Computed values

crystal & symmetry & case & functional & remark & result \\
\hline
MnP-type NiSi & Pnma & - & DFT-PBE & - & D(E) averaged from about 0.2 eV below to about 0.2 eV above E$_{F}$ 0.245 states/eV per atom \\
NiAs-type AlP & - & +1% (0001) biaxial strain & DFT-PBE & doubtful & D(E) averaged from about 0.2 eV below to about 0.2 eV above E$_{F}$ 0.148 states/eV per atom; strain energy 2.112 meV per atom \\
Hf2Ta3C5 & R-3m & - & DFT-PBE & - & D(E) averaged from about 0.2 eV below to about 0.2 eV above E$_{F}$ 0.261 states/eV per atom \\
CuInF4 & R-3m & - & DFT-PBEsol & doubtful & D(E) averaged from about 0.2 eV below to about 0.2 eV above E$_{F}$ 0.365 states/eV per atom; spin polarization near the Fermi level -71.86 % \\
IrNiGeSi & P21/m & - & DFT-PBE & - & D(E) averaged from about 0.2 eV below to about 0.2 eV above E$_{F}$ 0.296 states/eV per atom \\
C2 Hf3 N2 Zr1 & C2/m & +1.2% (001) biaxial strain & DFT-PBE & - & D(E) averaged from about 0.2 eV below to about 0.2 eV above E$_{F}$ 0.241 states/eV per atom; strain energy 5.814 meV per atom; mean in-plane stress σ$_{∥}$ (positive = tensile) 6.311 GPa \\
Mg2GeCoO4 & R3m & - & AM05 & - & D(E) averaged from about 0.2 eV below to about 0.2 eV above E$_{F}$ 0.466 states/eV per atom; spin polarization near the Fermi level -99.99 %; maximum spin magnetic moment on a single atom 2.498 Bohr magnetons \\
Hf3 Ni1 Si4 & Pm & - & DFT-PBEsol & - & D(E) averaged from about 0.2 eV below to about 0.2 eV above E$_{F}$ 0.456 states/eV per atom \\
ordered Si$_{0.5}$Sn$_{0.5}$ & R$\bar{3}$m & - & DFT (LDA) & - & D(E) averaged from about 0.2 eV below to about 0.2 eV above E$_{F}$ 0.185 states/eV per atom; average electron speed at the Fermi level 4.533 10⁵ m/s; Voigt–Reuss–Hill shear modulus 29.14 GPa; aggregate Young's modulus Y (VRH) 75.14 GPa; c$_{11}$ 89.98 GPa; c$_{12}$ 40.13 GPa \\
C1 N2 Nb2 Ti1 & P3m1 & - & SCAN & - & D(E) averaged from about 0.2 eV below to about 0.2 eV above E$_{F}$ 0.432 states/eV per atom \\
C1 Ga1 Ge1 Nb1 & P3m1 & - & DFT-PBEsol & - & D(E) averaged from about 0.2 eV below to about 0.2 eV above E$_{F}$ 0.443 states/eV per atom \\
Ag & Im-3m & - & DFT-PBE & - & D(E) averaged from about 0.2 eV below to about 0.2 eV above E$_{F}$ 0.288 states/eV per atom; average electron speed at the Fermi level 13.69 10⁵ m/s; c$_{11}$ 84.32 GPa; c$_{12}$ 93.16 GPa; c$_{44}$ 54.17 GPa \\
MnOsPtGa & F-43m & - & DFT-r2SCAN & not the ground state & D(E) averaged from about 0.2 eV below to about 0.2 eV above E$_{F}$ 0.499 states/eV per atom; average electron speed at the Fermi level 3.418 10⁵ m/s; spin polarization near the Fermi level 87.95 %; maximum spin magnetic moment on a single atom 3.613 Bohr magnetons \\
C1 Ge3 & P2/m & -1.2% (001) biaxial strain & DFT-PBE & - & D(E) averaged from about 0.2 eV below to about 0.2 eV above E$_{F}$ 0.175 states/eV per atom; strain energy 2.357 meV per atom; mean in-plane stress σ$_{∥}$ (positive = tensile) -1.706 GPa \\
3R-CaSi$_{2}$ & R$\bar{3}$m & - & DFT-PBEsol & - & D(E) averaged from about 0.2 eV below to about 0.2 eV above E$_{F}$ 0.250 states/eV per atom; average electron speed at the Fermi level 4.101 10⁵ m/s \\
Cr2 O6 Pb1 Si1 & P4mm & same cell size and shape as PbCr$_{2}$GeO$_{6}$ & rev-vdW-DF2 & - & D(E) averaged from about 0.2 eV below to about 0.2 eV above E$_{F}$ 0.380 states/eV per atom; spin polarization near the Fermi level 99.94 %; maximum spin magnetic moment on a single atom 2.188 Bohr magnetons \\
Cd1 O2 Sn1 & P4/nmm & - & DFT-r2SCAN & - & D(E) averaged from about 0.2 eV below to about 0.2 eV above E$_{F}$ 0.168 states/eV per atom \\
Ca1 Y1 & Pm$\bar{3}$m & -3% strain applied along the [110] axis & DFT-PBEsol & - & D(E) averaged from about 0.2 eV below to about 0.2 eV above E$_{F}$ 1.713 states/eV per atom; average electron speed at the Fermi level 2.309 10⁵ m/s \\
Dy1 In1 Li2 & Fm$\bar{3}$m & - & DFT (LDA) & doubtful & D(E) averaged from about 0.2 eV below to about 0.2 eV above E$_{F}$ 4.393 states/eV per atom; average electron speed at the Fermi level 0.347 10⁵ m/s \\
Sr2CuCl4I2 & I4/mmm & at 1.5 GPa & DFT (LDA) & - & D(E) averaged from about 0.2 eV below to about 0.2 eV above E$_{F}$ 0.350 states/eV per atom \\
C1 Ge4 Si3 Sn2 & R3m & under 4 GPa pressure & vdW-DF & - & D(E) averaged from about 0.2 eV below to about 0.2 eV above E$_{F}$ 0.108 states/eV per atom \\
P1 Ru1 Sc1 & P$\bar{6}$2m & +1% (0001) biaxial strain & DFT-PBE & - & D(E) averaged from about 0.2 eV below to about 0.2 eV above E$_{F}$ 0.337 states/eV per atom; strain energy 2.857 meV per atom; mean in-plane stress σ$_{∥}$ (positive = tensile) 3.251 GPa \\
Se2 Ta1 Te2 W1 & P$\bar{6}$m2 & - & DFT (LDA) & - & D(E) averaged from about 0.2 eV below to about 0.2 eV above E$_{F}$ 0.548 states/eV per atom \\
layered perovskite Sr2MoO4 & I4/mmm & at 2 GPa & DFT-PBE & - & D(E) averaged from about 0.2 eV below to about 0.2 eV above E$_{F}$ 0.344 states/eV per atom \\